Calculated properties

Formula	Symmetry	System	Method	Result	expt.
Ta3Ni4B7	Cmcm	-	GGA-PBE	length of lattice vector a 3.241 angstrom; b lattice parameter 18.26 angstrom; unit-cell parameter c 8.872 angstrom	-
spinel iron thioindate	-	non-spin-polarized	GGA-PBEsol	length of lattice vector a 10.34 angstrom; mass density 4.975 g cm⁻³; average nearest-neighbor distance 2.280 angstrom	FeIn2S4 (indite, Fd-3m): density 4.67 g/cm³; FeIn2S4 (spinel, Fd-3m): a = 10.61 Å (298 K)
Si8C7Ge	Pm	-1.5% strain applied along the [010] axis	GGA-PBEsol	length of lattice vector a 5.552 angstrom; b lattice parameter 3.087 angstrom; unit-cell parameter c 10.52 angstrom; mass density 3.513 g cm⁻³; average nearest-neighbor distance 1.909 angstrom; shortest Ge–X distance (X in the first shell) 2.190 angstrom	-
Li2Mg2NP	R3m	-	GGA-PBEsol	length of lattice vector a 3.912 angstrom; unit-cell parameter c 18.80 angstrom; mass density 2.149 g cm⁻³; average nearest-neighbor distance 2.257 angstrom	-
Ga3Al3N5As	Cm	-	GGA-PBE	length of lattice vector a 12.33 angstrom; b lattice parameter 3.298 angstrom; unit-cell parameter c 7.877 angstrom; mass density 4.688 g cm⁻³; average nearest-neighbor distance 1.986 angstrom; β (conventional cell) 105.7 °	-
RuNbO4	Cmmm	-	GGA-PBE	length of lattice vector a 6.699 angstrom; b lattice parameter 6.737 angstrom; unit-cell parameter c 3.046 angstrom; mass density 6.232 g cm⁻³; average nearest-neighbor distance 2.014 angstrom; shortest O–X distance (X in the first shell) 2.006 angstrom	-
InGa2AlO6	Cm	at 12 GPa	GGA-PBE	length of lattice vector a 10.97 angstrom; b lattice parameter 3.011 angstrom; unit-cell parameter c 6.459 angstrom; mass density 6.101 g cm⁻³; average nearest-neighbor distance 1.896 angstrom; shortest O–X distance (X in the first shell) 1.801 angstrom	-
aluminum arsenide (AlAs)	-	-	GGA-PBEsol	length of lattice vector a 5.685 angstrom; mass density 3.684 g cm⁻³; average nearest-neighbor distance 2.462 angstrom; minimum Al–neighbor distance d_min 2.462 angstrom	a = 5.656 Å (zinc blende), density 3.76 g/cm³ (zincblende)